Relaxed structures from a DFT study of Ag substituting for Al at the Σ3 (112)[1-10] symmetric tilt grain boundary in CsCl-type RhAl

They can include metastable forms and reference structures, such as a clean host or a free molecule. Learned potentials proposed many of the starting structures, and made any amorphous part.

A periodic cell (AgAl95Rh96), relaxed in r2SCAN with the first 24 atoms held:
192
Lattice="8.4246 5.159 0 -8.4246 5.159 0 0 0 29.5467" pbc="T T T"
Rh -2.107 2.631 0
Rh 2.106 2.631 0
Al -6.319 5.204 0
Al -2.106 5.204 0
Al 2.106 5.204 0
Al 6.318 5.204 0
Rh -2.106 7.79 0
Rh 2.106 7.79 0
Al 0 1.769 1.339
Al -4.212 6.928 1.339
Al 0 6.928 1.339
Al 4.212 6.928 1.339
Rh -4.213 4.329 1.374
Rh 0 4.329 1.374
Rh 4.213 4.329 1.374
Rh 0 9.488 1.374
Al 0 1.769 28.207
Rh -4.213 4.329 28.173
Rh 0 4.329 28.173
Rh 4.213 4.329 28.173
Al -4.212 6.928 28.207
Al 0 6.928 28.207
Al 4.212 6.928 28.207
Rh 0 9.488 28.173
Al -2.106 3.463 2.481
Al 2.107 3.463 2.481
Rh -6.317 6.056 2.509
Rh -2.105 6.056 2.51
Rh 2.107 6.056 2.509
Rh 6.319 6.056 2.509
Al -2.106 8.621 2.481
Al 2.107 8.622 2.481
Al 0.001 0.021 3.726
Al -4.211 5.181 3.727
Al 0.002 5.18 3.726
Al 4.214 5.18 3.725
Rh -4.211 2.596 3.773
Rh 0.001 2.595 3.774
Rh 4.213 2.595 3.775
Rh 0.001 7.754 3.774
Al -2.104 1.732 4.942
Al 2.108 1.732 4.945
Al -2.105 6.891 4.945
Al 2.107 6.891 4.942
Rh -6.317 4.317 4.953
Rh -2.104 4.317 4.953
Rh 2.108 4.316 4.952
Rh 6.32 4.316 4.952
Rh 0.003 0.867 6.172
Al -4.21 3.455 6.172
Al 0.003 3.453 6.173
Al 4.215 3.454 6.176
Rh -4.21 6.028 6.176
Rh 0.002 6.026 6.172
Rh 4.215 6.027 6.169
Al 0.002 8.612 6.173
Rh -2.103 2.59 7.377
Rh 2.11 2.587 7.384
Al -6.316 5.169 7.389
Al -2.103 5.169 7.389
Al 2.11 5.168 7.384
Al 6.32 5.168 7.383
Rh -2.103 7.747 7.383
Rh 2.109 7.749 7.377
Al 0.003 1.721 8.596
Rh -4.208 4.312 8.59
Rh 0.006 4.306 8.591
Rh 4.216 4.315 8.59
Al -4.208 6.885 8.61
Al 0.005 6.88 8.596
Al 4.216 6.882 8.593
Rh 0.001 9.465 8.591
Al -2.098 3.443 9.822
Al 2.115 3.442 9.828
Rh -6.322 6.015 9.817
Rh -2.093 6.015 9.817
Rh 2.114 6.024 9.799
Rh 6.32 6.025 9.798
Al -2.106 8.601 9.827
Al 2.107 8.602 9.822
Rh -4.207 2.588 10.976
Rh 0.005 2.572 10.992
Al -4.207 5.154 11.038
Al 0.008 5.155 11.043
Rh -4.207 7.723 10.973
Rh 0.005 7.731 10.992
Al 0.002 10.315 11.043
Al 4.217 5.141 11.07
Rh -6.328 4.276 12.249
Rh -2.086 4.276 12.25
Rh 2.074 4.309 12.223
Rh 6.361 4.31 12.222
Al -2.093 1.721 12.28
Al 2.137 1.738 12.321
Al -2.124 6.897 12.32
Al 2.105 6.88 12.28
Rh 0.009 0.851 13.403
Al -4.207 3.42 13.42
Al 0.003 3.413 13.435
Rh -4.205 5.921 13.402
Rh 0.005 6.01 13.403
Rh 4.218 6.112 13.379
Al 0.007 8.572 13.435
Ag 4.218 3.429 13.644
Rh -2.097 2.528 14.783
Rh 1.965 2.475 14.847
Al -6.314 5.102 14.772
Al -2.094 5.102 14.772
Al 2.11 5.101 14.752
Al 6.33 5.1 14.752
Rh -1.954 7.634 14.846
Rh 2.11 7.688 14.782
Al -4.207 3.371 16.105
Al -0.017 3.385 16.125
Al 4.217 3.352 16.127
Rh 4.219 5.963 16.117
Al 0.027 8.544 16.124
Rh -0.012 0.81 16.153
Rh -4.205 5.972 16.15
Rh 0.024 5.969 16.152
Al -2.11 1.68 17.253
Al 2.106 1.679 17.267
Rh -6.311 4.248 17.294
Rh -2.103 4.248 17.294
Rh 2.114 4.252 17.291
Rh 6.321 4.252 17.291
Al -2.095 6.838 17.267
Al 2.121 6.839 17.253
Al -4.208 5.126 18.502
Al 0.007 5.125 18.505
Al 4.217 5.127 18.493
Rh 4.217 7.707 18.547
Al 0.002 10.284 18.505
Rh 0.002 2.55 18.556
Rh -4.208 7.71 18.553
Rh 0.007 7.709 18.556
Al -2.103 3.419 19.721
Al 2.109 3.421 19.719
Rh -6.314 5.995 19.733
Rh -2.103 5.994 19.733
Rh 2.112 5.995 19.732
Rh 6.32 5.995 19.732
Al -2.101 8.579 19.719
Al 2.111 8.578 19.721
Al 4.216 6.859 20.949
Al 0.002 1.7 20.952
Rh -4.209 4.286 20.951
Rh 0.003 4.288 20.953
Rh 4.215 4.286 20.95
Al -4.209 6.859 20.952
Al 0.004 6.859 20.952
Rh 0.003 9.447 20.953
Rh -2.104 2.57 22.162
Rh 2.109 2.569 22.162
Al -6.316 5.149 22.163
Al -2.103 5.149 22.163
Al 2.109 5.149 22.161
Al 6.32 5.149 22.161
Rh -2.103 7.728 22.162
Rh 2.109 7.728 22.162
Rh 0.002 0.852 23.373
Al -4.21 3.438 23.373
Al 0.002 3.438 23.373
Al 4.214 3.438 23.372
Rh -4.21 6.01 23.373
Rh 0.002 6.011 23.373
Rh 4.214 6.01 23.372
Al 0.002 8.597 23.373
Al -2.105 1.719 24.603
Al 2.107 1.72 24.603
Rh -6.317 4.303 24.593
Rh -2.105 4.303 24.593
Rh 2.108 4.303 24.593
Rh 6.32 4.303 24.593
Al -2.105 6.879 24.603
Al 2.108 6.878 24.603
Al 0.001 0.013 25.821
Rh -4.212 2.586 25.772
Rh 0.001 2.587 25.772
Rh 4.213 2.586 25.772
Al -4.211 5.171 25.821
Al 0.001 5.171 25.821
Al 4.214 5.171 25.82
Rh 0.001 7.745 25.772
Rh -6.318 6.051 27.037
Rh -2.106 6.051 27.037
Rh 2.107 6.051 27.037
Rh 6.319 6.051 27.037
Al -2.106 3.458 27.067
Al 2.107 3.458 27.066
Al -2.106 8.617 27.066
Al 2.107 8.617 27.067

A periodic cell (AgAl95Rh96), relaxed in r2SCAN with the first 24 atoms held:
192
Lattice="8.4246 5.159 0 -8.4246 5.159 0 0 0 29.5467" pbc="T T T"
Rh -2.107 2.631 0
Rh 2.106 2.631 0
Al -6.319 5.204 0
Al -2.106 5.204 0
Al 2.106 5.204 0
Al 6.318 5.204 0
Rh -2.106 7.79 0
Rh 2.106 7.79 0
Al 0 1.769 1.339
Al -4.212 6.928 1.339
Al 0 6.928 1.339
Al 4.212 6.928 1.339
Rh -4.213 4.329 1.374
Rh 0 4.329 1.374
Rh 4.213 4.329 1.374
Rh 0 9.488 1.374
Al 0 1.769 28.207
Rh -4.213 4.329 28.173
Rh 0 4.329 28.173
Rh 4.213 4.329 28.173
Al -4.212 6.928 28.207
Al 0 6.928 28.207
Al 4.212 6.928 28.207
Rh 0 9.488 28.173
Al -2.106 3.46 2.479
Al 2.107 3.46 2.479
Rh -6.318 6.053 2.508
Rh -2.105 6.053 2.508
Rh 2.107 6.053 2.508
Rh 6.319 6.054 2.508
Al -2.106 8.619 2.479
Al 2.107 8.619 2.479
Al 0.001 0.017 3.724
Al -4.211 5.176 3.724
Al 0.001 5.176 3.724
Al 4.214 5.176 3.724
Rh -4.212 2.591 3.772
Rh 0.001 2.591 3.772
Rh 4.213 2.591 3.772
Rh 0.001 7.75 3.772
Al -2.105 1.726 4.941
Al 2.107 1.726 4.941
Rh -2.104 4.31 4.949
Al -2.105 6.884 4.94
Al 2.108 6.884 4.941
Rh -6.317 4.31 4.95
Rh 2.108 4.31 4.95
Rh 6.32 4.31 4.951
Rh 0.003 0.859 6.169
Al -4.21 3.446 6.17
Al 0.002 3.446 6.17
Al 4.214 3.446 6.17
Rh -4.21 6.019 6.169
Rh 0.002 6.019 6.169
Rh 4.214 6.018 6.169
Al 0.003 8.605 6.17
Rh -2.103 2.582 7.375
Rh 2.108 2.578 7.379
Al -6.315 5.158 7.381
Al -2.103 5.158 7.38
Al 2.108 5.158 7.381
Al 6.321 5.16 7.382
Rh -2.103 7.737 7.377
Rh 2.11 7.737 7.379
Al 0.003 1.712 8.591
Rh -4.209 4.299 8.587
Rh 0.004 4.299 8.587
Rh 4.213 4.296 8.587
Al -4.209 6.869 8.592
Al 0.004 6.869 8.592
Al 4.217 6.871 8.591
Rh 0.007 9.455 8.587
Al -2.102 3.43 9.822
Al 2.107 3.429 9.824
Rh -6.315 6.004 9.807
Rh -2.102 6.005 9.807
Rh 2.112 6.004 9.807
Rh 6.323 6.018 9.795
Al -2.102 8.587 9.805
Al 2.114 8.588 9.824
Rh 0.001 2.568 10.983
Al -4.209 5.137 11.041
Al 0.007 5.137 11.041
Al 4.211 5.144 11.035
Rh -4.215 7.716 10.987
Rh 0.013 7.716 10.988
Rh 4.222 7.727 10.983
Al 0.011 10.303 11.035
Rh -2.101 4.264 12.242
Rh 6.324 4.255 12.152
Al -2.1 1.679 12.321
Al 2.12 1.702 12.285
Rh -6.31 4.257 12.252
Rh 2.109 4.256 12.252
Al -2.1 6.854 12.283
Al 2.103 6.861 12.285
Rh 0.068 0.851 13.375
Al -4.212 3.392 13.431
Al 0.011 3.392 13.431
Al 4.249 3.402 13.431
Rh -4.213 5.984 13.396
Rh 0.014 5.984 13.397
Rh 4.158 6.011 13.375
Al -0.026 8.561 13.432
Rh 2.141 2.538 14.773
Rh -2.1 2.603 14.774
Ag 6.325 5.036 14.774
Al -6.305 5.114 14.773
Al -2.098 5.077 14.773
Al 2.11 5.114 14.773
Rh -2.099 7.526 14.773
Rh 2.084 7.697 14.774
Al -4.212 3.392 16.116
Al 0.011 3.393 16.116
Al 4.249 3.403 16.115
Al -0.026 8.562 16.114
Rh 0.068 0.851 16.172
Rh -4.213 5.985 16.151
Rh 0.014 5.985 16.15
Rh 4.158 6.012 16.172
Al -2.1 1.68 17.226
Al 2.12 1.702 17.262
Rh -6.31 4.257 17.295
Rh -2.101 4.265 17.305
Rh 2.109 4.257 17.295
Al -2.101 6.854 17.264
Al 2.103 6.861 17.262
Rh 6.324 4.256 17.395
Al -4.21 5.138 18.506
Al 0.007 5.138 18.506
Al 4.211 5.144 18.512
Al 0.011 10.303 18.512
Rh 0 2.568 18.564
Rh -4.215 7.717 18.56
Rh 0.013 7.717 18.559
Rh 4.222 7.728 18.564
Al -2.102 3.43 19.725
Al 2.107 3.429 19.723
Rh -6.315 6.005 19.74
Rh -2.102 6.006 19.74
Rh 2.111 6.005 19.74
Al -2.102 8.587 19.742
Al 2.113 8.588 19.723
Rh 6.323 6.019 19.752
Al 0.003 1.712 20.956
Rh -4.209 4.299 20.96
Rh 0.004 4.299 20.96
Rh 4.213 4.297 20.96
Al -4.209 6.87 20.955
Al 0.004 6.87 20.954
Al 4.217 6.872 20.956
Rh 0.006 9.456 20.96
Rh -2.103 2.582 22.172
Rh 2.108 2.578 22.168
Al -6.315 5.158 22.166
Al -2.103 5.159 22.166
Al 2.108 5.158 22.166
Al 6.321 5.16 22.165
Rh -2.103 7.737 22.17
Rh 2.11 7.737 22.168
Rh 0.003 0.86 23.378
Al -4.21 3.446 23.377
Al 0.002 3.446 23.377
Al 4.214 3.446 23.377
Rh -4.21 6.019 23.378
Rh 0.002 6.019 23.378
Rh 4.214 6.019 23.378
Al 0.003 8.605 23.377
Al -2.104 1.726 24.606
Al 2.108 1.726 24.606
Rh -6.317 4.31 24.597
Rh -2.104 4.311 24.598
Rh 2.108 4.31 24.597
Rh 6.32 4.31 24.596
Al -2.104 6.885 24.607
Al 2.108 6.885 24.605
Al 0.001 0.017 25.823
Rh -4.212 2.591 25.775
Rh 0.001 2.591 25.775
Rh 4.213 2.591 25.774
Al -4.211 5.176 25.823
Al 0.001 5.176 25.823
Al 4.214 5.176 25.823
Rh 0.001 7.75 25.775
Rh -6.318 6.054 27.038
Rh -2.105 6.054 27.039
Rh 2.107 6.054 27.038
Rh 6.319 6.054 27.038
Al -2.106 3.461 27.068
Al 2.107 3.461 27.068
Al -2.106 8.62 27.067
Al 2.107 8.62 27.068

A periodic cell (AgAl95Rh96), relaxed in r2SCAN with the first 24 atoms held:
192
Lattice="8.4246 5.159 0 -8.4246 5.159 0 0 0 29.5467" pbc="T T T"
Rh -2.107 2.631 0
Rh 2.106 2.631 0
Al -6.319 5.204 0
Al -2.106 5.204 0
Al 2.106 5.204 0
Al 6.318 5.204 0
Rh -2.106 7.79 0
Rh 2.106 7.79 0
Al 0 1.769 1.339
Al -4.212 6.928 1.339
Al 0 6.928 1.339
Al 4.212 6.928 1.339
Rh -4.213 4.329 1.374
Rh 0 4.329 1.374
Rh 4.213 4.329 1.374
Rh 0 9.488 1.374
Al 0 1.769 28.207
Rh -4.213 4.329 28.173
Rh 0 4.329 28.173
Rh 4.213 4.329 28.173
Al -4.212 6.928 28.207
Al 0 6.928 28.207
Al 4.212 6.928 28.207
Rh 0 9.488 28.173
Al -2.106 3.459 2.481
Al 2.107 3.459 2.48
Rh -6.318 6.052 2.508
Rh -2.105 6.052 2.509
Rh 2.107 6.052 2.508
Rh 6.319 6.053 2.507
Al -2.106 8.618 2.48
Al 2.107 8.618 2.48
Al 0.001 0.015 3.725
Al -4.211 5.173 3.725
Al 0.001 5.173 3.725
Al 4.214 5.174 3.725
Rh -4.211 2.589 3.772
Rh 0.001 2.589 3.772
Rh 4.213 2.588 3.772
Rh 0.001 7.747 3.772
Al -2.105 1.723 4.942
Al 2.107 1.722 4.942
Rh -6.317 4.306 4.95
Rh 2.108 4.306 4.95
Rh 6.32 4.308 4.947
Al -2.105 6.882 4.945
Al 2.108 6.88 4.942
Rh -2.104 4.307 4.953
Rh 0.002 0.856 6.166
Al -4.21 3.441 6.174
Al 0.003 3.441 6.174
Al 4.216 3.441 6.171
Rh -4.211 6.012 6.169
Rh 0.003 6.012 6.169
Rh 4.215 6.015 6.166
Al 0.001 8.6 6.171
Rh -2.103 2.573 7.378
Rh 2.111 2.569 7.377
Al -6.318 5.149 7.383
Al 2.112 5.149 7.383
Al -2.103 5.152 7.387
Al 6.321 5.152 7.383
Rh -2.103 7.738 7.373
Rh 2.107 7.728 7.377
Al 0.005 1.703 8.594
Rh -4.218 4.283 8.591
Rh 0.012 4.283 8.591
Rh 4.221 4.294 8.581
Al -4.209 6.861 8.591
Al 0.004 6.861 8.591
Al 4.215 6.862 8.594
Rh -0.002 9.453 8.581
Al -2.102 3.424 9.828
Al 2.106 3.425 9.821
Rh -6.32 5.989 9.806
Rh -2.101 5.982 9.762
Rh 2.116 5.989 9.806
Rh 6.323 6.007 9.799
Al 2.114 8.584 9.821
Al -2.102 8.57 9.852
Rh 0.013 2.554 10.992
Rh 4.157 2.573 10.961
Al 4.214 5.137 11.041
Rh 0.064 7.732 10.96
Rh 4.209 7.713 10.992
Al 0.006 10.295 11.041
Al -4.193 5.144 11.062
Al -0.01 5.143 11.061
Al -2.101 1.699 12.293
Al 2.105 1.687 12.285
Rh -6.329 4.249 12.259
Rh -2.1 4.184 12.279
Rh 2.126 4.249 12.26
Rh 6.322 4.363 12.256
Al 2.117 6.846 12.285
Ag -2.101 6.87 12.332
Rh 0.016 0.829 13.414
Al -4.22 3.369 13.432
Al 0.018 3.368 13.432
Al 4.241 3.354 13.42
Rh 4.208 5.989 13.414
Al -0.019 8.513 13.42
Rh -4.304 5.925 13.454
Rh 0.103 5.925 13.453
Rh -2.1 2.527 14.794
Rh 2.109 2.53 14.79
Al -6.324 5.107 14.779
Al -2.099 5.135 14.762
Al 2.126 5.107 14.779
Al 6.326 5.125 14.779
Rh 2.115 7.689 14.79
Rh -2.1 7.726 14.888
Al -4.205 3.412 16.112
Al 0.003 3.412 16.112
Al 4.214 3.411 16.117
Al 0.009 8.57 16.118
Rh 0.008 0.846 16.156
Rh -4.201 6.008 16.174
Rh 0.002 6.008 16.174
Rh 4.217 6.005 16.156
Al -2.101 1.714 17.263
Al 2.112 1.71 17.262
Rh -6.314 4.276 17.292
Rh -2.101 4.277 17.294
Rh 2.112 4.276 17.293
Rh 6.324 4.288 17.306
Al -2.101 6.871 17.284
Al 2.111 6.869 17.262
Al -4.208 5.152 18.511
Al 0.004 5.152 18.511
Al 4.216 5.154 18.508
Al 0.005 10.313 18.508
Rh -4.208 2.579 18.556
Rh 0.006 2.579 18.556
Rh 4.215 2.581 18.564
Rh 0.006 7.74 18.564
Al -2.102 3.443 19.723
Al 2.109 3.443 19.726
Rh -6.315 6.017 19.735
Rh -2.102 6.017 19.74
Rh 2.111 6.017 19.735
Rh 6.322 6.019 19.736
Al -2.102 8.603 19.728
Al 2.111 8.601 19.725
Al 0.003 1.721 20.954
Rh -4.209 4.307 20.956
Rh 0.003 4.307 20.956
Rh 4.215 4.309 20.958
Al -4.209 6.88 20.956
Al 0.004 6.88 20.956
Al 4.216 6.88 20.953
Rh 0.004 9.467 20.958
Rh -2.104 2.586 22.165
Rh 2.109 2.586 22.166
Al -6.316 5.166 22.165
Al -2.104 5.165 22.167
Al 2.109 5.166 22.165
Al 6.321 5.167 22.166
Rh -2.104 7.746 22.167
Rh 2.109 7.745 22.166
Rh 0.002 0.866 23.376
Al -4.21 3.452 23.376
Al 0.002 3.452 23.376
Al 4.214 3.452 23.376
Rh -4.21 6.024 23.376
Rh 0.002 6.024 23.376
Rh 4.214 6.025 23.376
Al 0.002 8.611 23.376
Al -2.105 1.73 24.605
Al 2.107 1.73 24.605
Rh -6.317 4.314 24.596
Rh -2.105 4.314 24.596
Rh 2.108 4.314 24.596
Rh 6.32 4.315 24.596
Al -2.105 6.889 24.605
Al 2.108 6.889 24.605
Al 0.001 0.02 25.822
Rh -4.211 2.594 25.773
Rh 0.001 2.594 25.774
Rh 4.213 2.594 25.773
Al -4.211 5.179 25.823
Al 0.001 5.179 25.822
Al 4.214 5.179 25.822
Rh 0.001 7.753 25.773
Rh -6.318 6.055 27.038
Rh -2.105 6.056 27.038
Rh 2.107 6.055 27.038
Rh 6.319 6.055 27.038
Al -2.106 3.462 27.068
Al 2.107 3.462 27.067
Al -2.106 8.621 27.067
Al 2.107 8.621 27.068

A slab (AgAl95Rh96), relaxed in r2SCAN with the first 24 atoms held:
192
Lattice="8.4246 5.159 0 -8.4246 5.159 0 0 0 41.01" pbc="T T F"
Rh -4.213 4.344 18.525
Rh 0 4.344 18.525
Rh 4.213 4.344 18.525
Rh 0 9.503 18.525
Al 0 1.785 18.557
Al -4.212 6.944 18.557
Al 0 6.944 18.557
Al 4.212 6.944 18.557
Rh -2.107 2.648 19.896
Rh 2.106 2.648 19.896
Al -6.319 5.22 19.896
Al -2.106 5.22 19.896
Al 2.106 5.22 19.896
Al 6.318 5.22 19.896
Rh -2.106 7.807 19.896
Rh 2.106 7.807 19.896
Al 0 1.784 21.236
Al -4.212 6.943 21.236
Al 0 6.943 21.236
Al 4.212 6.943 21.236
Rh -4.213 4.344 21.27
Rh 0 4.344 21.27
Rh 4.213 4.344 21.27
Rh 0 9.503 21.27
Ag -4.219 3.364 6.117
Al -0.019 3.441 6.528
Al 4.207 3.392 6.515
Al 0.007 8.6 6.529
Rh -0.036 0.868 6.589
Rh 4.208 5.834 6.575
Rh 0.027 6.027 6.59
Rh -4.218 6.09 6.589
Al -2.157 1.685 7.541
Al 2.147 6.845 7.541
Al 2.084 1.681 7.556
Al -2.095 6.84 7.555
Rh 2.085 4.221 7.67
Rh 6.329 4.221 7.671
Rh -6.334 4.251 7.682
Rh -2.101 4.25 7.683
Al -4.218 5.139 8.832
Rh -0.009 2.563 8.928
Al -0.022 5.146 8.854
Al 4.206 5.151 8.867
Rh -4.218 7.731 8.938
Rh -0.003 7.722 8.928
Rh 4.206 7.73 8.902
Al 0.01 10.306 8.853
Al -2.12 3.436 10.043
Al 2.107 8.595 10.042
Al 2.096 3.438 10.051
Rh -6.32 6.022 10.111
Rh -2.116 6.021 10.11
Rh 2.09 6.016 10.1
Rh 6.323 6.016 10.099
Al -2.108 8.596 10.051
Al -0.005 1.718 11.299
Rh -4.218 4.309 11.312
Rh -0.008 4.299 11.311
Rh 4.207 4.305 11.312
Al -4.218 6.881 11.301
Al -0.006 6.877 11.299
Al 4.207 6.889 11.263
Rh -0.002 9.458 11.311
Rh -2.114 2.596 12.522
Rh 2.101 2.596 12.527
Al -6.322 5.169 12.506
Al -2.112 5.169 12.506
Al 2.101 5.171 12.501
Al 6.314 5.171 12.501
Rh -2.111 7.755 12.527
Rh 2.103 7.755 12.522
Rh -0.005 0.873 13.726
Al -4.216 3.46 13.717
Al -0.006 3.459 13.721
Al 4.208 3.462 13.723
Rh -4.216 6.034 13.73
Rh -0.004 6.032 13.726
Rh 4.208 6.035 13.718
Al -0.002 8.618 13.721
Al -2.11 1.742 14.947
Rh -6.321 4.327 14.948
Rh -2.109 4.328 14.948
Rh 2.103 4.328 14.946
Rh 6.315 4.328 14.946
Al 2.104 6.901 14.947
Al 2.103 1.742 14.951
Al -2.109 6.901 14.951
Rh -4.214 2.606 16.123
Rh -0.002 2.606 16.124
Rh 4.21 2.607 16.126
Rh -0.002 7.765 16.124
Al -0.002 0.033 16.17
Al -4.214 5.192 16.17
Al -0.002 5.191 16.17
Al 4.21 5.193 16.166
Al -2.107 3.475 17.414
Al 2.105 3.476 17.414
Rh -6.32 6.069 17.389
Rh -2.107 6.069 17.389
Rh 2.105 6.069 17.387
Rh 6.317 6.069 17.387
Al -2.107 8.635 17.414
Al 2.105 8.634 17.414
Al -2.107 3.475 22.377
Al 2.106 3.475 22.377
Rh -6.32 6.068 22.406
Rh -2.107 6.068 22.406
Rh 2.105 6.068 22.406
Rh 6.317 6.069 22.406
Al -2.107 8.634 22.377
Al 2.105 8.634 22.377
Al -0.002 0.032 23.624
Al -4.215 5.191 23.625
Al -0.002 5.191 23.625
Al 4.21 5.191 23.625
Rh -4.214 2.606 23.671
Rh -0.002 2.607 23.671
Rh 4.21 2.606 23.671
Rh -0.002 7.765 23.671
Al -2.109 1.74 24.841
Al 2.103 1.74 24.841
Al -2.109 6.899 24.841
Al 2.103 6.899 24.841
Rh -6.321 4.324 24.851
Rh -2.109 4.324 24.851
Rh 2.103 4.324 24.851
Rh 6.315 4.324 24.851
Rh -0.004 0.876 26.07
Al -4.216 3.461 26.074
Al -0.004 3.461 26.074
Al 4.208 3.461 26.074
Rh -4.217 6.035 26.07
Rh -0.004 6.035 26.07
Rh 4.208 6.035 26.07
Al -0.004 8.62 26.074
Rh -2.111 2.591 27.28
Rh 2.101 2.591 27.28
Al -6.324 5.171 27.281
Al -2.112 5.171 27.281
Al 2.101 5.171 27.281
Al 6.313 5.171 27.281
Rh -2.111 7.75 27.28
Rh 2.101 7.75 27.28
Al -0.006 1.726 28.509
Rh -4.219 4.313 28.488
Rh -0.006 4.313 28.488
Rh 4.206 4.313 28.488
Al -4.218 6.885 28.509
Al -0.006 6.885 28.509
Al 4.206 6.885 28.509
Rh -0.006 9.472 28.488
Al -2.113 3.435 29.713
Al 2.099 3.435 29.713
Rh -6.325 6.014 29.701
Rh -2.113 6.014 29.701
Rh 2.099 6.014 29.701
Rh 6.311 6.014 29.701
Al -2.113 8.594 29.713
Al 2.099 8.594 29.713
Rh -0.008 2.577 30.905
Rh 4.205 2.577 30.905
Rh -0.008 7.736 30.905
Rh 4.205 7.736 30.905
Al -4.22 5.154 30.971
Al -0.008 5.154 30.971
Al 4.205 5.154 30.971
Al 8.417 5.154 30.971
Al -2.114 1.707 32.15
Al 2.099 1.707 32.15
Rh -6.326 4.281 32.091
Rh -2.114 4.281 32.091
Rh 2.098 4.281 32.091
Rh 6.311 4.281 32.091
Al -2.114 6.866 32.15
Al 2.098 6.866 32.15
Rh -0.006 0.785 33.356
Rh -4.218 5.944 33.356
Rh -0.006 5.944 33.356
Rh 4.206 5.944 33.356
Al -4.219 3.388 33.481
Al -0.007 3.388 33.481
Al 4.206 3.388 33.481
Al -0.007 8.547 33.481
Rh -2.112 2.547 34.419
Rh 2.1 2.547 34.419
Rh -2.112 7.706 34.419
Rh 2.1 7.706 34.419
Al -6.324 5.136 34.493
Al -2.112 5.136 34.493
Al 2.1 5.136 34.493
Al 6.313 5.136 34.493
